Compound  Space group  System  Functional  Formation enthalpy [eV]
Ag₃O₄  P2₁/c  neutral vacant silver site (site 2 of 2), 28-atom supercell, Ag-rich conditions  PBEsol  2.25